{"compound": "InGaZnO4", "space_group": "P2/m", "system": "Li on Zn's site next to a vacancy of O, Ga and Zn ordered in rows, charge 0, spin 1/2, on the O site with 3 In and 1 Zn at a mean 2.12 Å, about Cs symmetry, nucleus: In with 6 O at 2.14 to 2.21 Å, 5.79 Å from the atom with the most spin", "method": "hybrid DFT (HSE06)", "remark": "this charge is never the stable one; the isotropic part lacks core polarization", "isotropic part of the ¹¹⁵In hyperfine interaction [MHz]": 52.1, "axial component of the ¹¹⁵In hyperfine tensor, (A∥ − a_iso)/2 [MHz]": 0.48}
{"compound": "bixbyite In2O3", "space_group": "Ia-3", "system": "interstitial N, charge +1, spin 1, about C1 symmetry, nucleus: In with 6 O at 2.07 to 2.25 Å, 2.94 Å from the atom with the most spin", "method": "r2SCAN on HSE06 geometries", "remark": "the isotropic part lacks core polarization", "isotropic part of the ¹¹⁵In hyperfine interaction [MHz]": 29.6, "axial component of the ¹¹⁵In hyperfine tensor, (A∥ − a_iso)/2 [MHz]": 5.60}